First-principles data

We ran r²SCAN on a CaMgGe(100) slab (space group No. 62) (18.5 Å thick film) and found that its surface energy is 0.89 J/m².
When a Ba₂LaRh(100) slab (space group No. 129) (10.2 Å thick film) is calculated with HSE, the work function is 2.36 eV.
We ran r²SCAN on ordered HfAl₂.₅Ga₀.₅ (space group No. 21) and found that its volume is 16.9 Å³ per atom.
We ran GGA-PBEsol on Cu_Ru in RuCoNi₂ (space group No. 187) (Cu doping level: 11.1%) and found that its density of states within about 0.4 eV of the Fermi level is 1.304 states/eV per atom, its spin polarisation near the Fermi level is -33.47 %, its net spin moment of the cell is 25.65 μB and its largest spin moment on one atom is 1.790 μB.
When TiCoCu₂ (space group No. 123) is calculated with HSE, the volume is 12.2 Å³ per atom.
When Sn_Ga in CsGaSe₂ (space group No. 15) (substituted fraction x = 1/8) is calculated with r2SCAN+SOC (remark: doubtful: it includes the strain energy of another functional's geometry), the substitution energy is 1.75 eV.
We ran HSEsol on the (10-10) surface of NaIrS2 (space group P-3m1) (12.6 Å film) (remark: doubtful: it includes the strain energy of another functional's geometry) and found that its surface energy is 1.03 J/m².
When Cr_Zn in zinc telluride (space group No. 181) (substituted fraction x = 1/12) is calculated with HSE12s, the calculated widest gap near the Fermi level is 1.027 eV, the calculated gap between filled and empty levels is 1.027 eV, the net spin moment of the cell is 4 μB and the largest spin moment on one atom is 3.814 μB. Experimentally, undoped ZnTe (phase not stated) has a band gap of 2.25 eV (direct, mainly room-temperature values).
When Sn_In in InGa₃P₂Sb₂ (space group No. 5) (substituted fraction x = 1/4) is calculated with r²SCAN, the calculated widest gap near the Fermi level is 0.686 eV and the calculated gap between filled and empty levels is 0.000 eV.
We ran PET-MAD-S 1.6 (machine-learned potential) on Si_As in Bi₄As₂Se₃ (space group No. 164) (substituted fraction x = 1/8) (remark: doubtful: it includes the strain energy of another functional's geometry) and found that its substitution energy is 1.37 eV.
When a nanosheet of ordered Hf₀.₂₅Zr₀.₇₅S₂ (space group No. 166) (1 monolayer) is calculated with HSE12, the ionization energy is 7.27 eV.
When an ordered Sr₁.₅Ca₀.₅Zn(110) slab (space group No. 99) (10.9 Å thick film) is calculated with r²SCAN, the mean distance to the nearest neighbour is 3.169 Å, the distance between the film's outermost nuclei is 8.607 Å and the shortest distance between two atoms is 3.031 Å.
We ran r²SCAN on Ba6PtAs2 (space group P-1) and found that its density of states within about 0.4 eV of the Fermi level is 0.641 states/eV per atom.
When the (001) surface of La2CrO6 (space group C2/c) (16.0 Å film) is calculated with HSE, the surface energy is 0.62 J/m².
We ran r²SCAN on Zr₂TiGe₂ (space group No. 127) and found that its formation energy is -0.85 eV per atom.
We ran SG4 on Srᵢ⁰ in Sr₂PtAl (space group No. 160) (pure-element reservoirs, 28-atom supercell) (remark: doubtful: it includes the strain energy of another functional's geometry) and found that its formation energy is 1.54 eV.
When a neutral Ni-on-Ga antisite (12-fold site) in UNiGa5 (space group P4/mmm) (28-atom cell, from the pure elements) is calculated with HSE (remark: not the ground state; doubtful: it includes the strain energy of another functional's geometry), the formation energy is 0.29 eV.
When the (100) surface of BaSe2S (space group P-421m) (3.5 Å film) is calculated with HSE, the mean distance to the nearest neighbour is 2.483 Å, the distance between the film's outermost nuclei is 2.339 Å and the shortest distance between two atoms is 2.233 Å.
When scandium digermanide (space group No. 15) is calculated with GGA-PBEsol, the density of states within about 0.4 eV of the Fermi level is 0.398 states/eV per atom.
When a Na₂HgF₄(010) slab (space group No. 12) (6.8 Å thick film) is calculated with HSE, the ionization energy is 7.89 eV.
When the (010) surface of TiCoNi2Al2 (space group Cmmm) (6.2 Å film) is calculated with vdW-DF2 (remark: doubtful: it includes the strain energy of another functional's geometry), the surface energy is 1.13 J/m².
We ran GGA-PBEsol on a Mg₃Ga(311) slab (space group No. 221) (11.7 Å thick film) and found that its density of states within about 0.2 eV of the Fermi level is 0.430 states/eV per atom.
We ran MACE-MPA-0 (machine-learned potential) on Fe₄Ni₅ (space group No. 71) and found that its lowest optical phonon at the zone centre (negative if imaginary) is -65.03 cm⁻¹.
We ran r²SCAN on Ir_In in corundum-type diindium trisulfide (substituted fraction x = 1/12) and found that its substitution energy is 1.09 eV.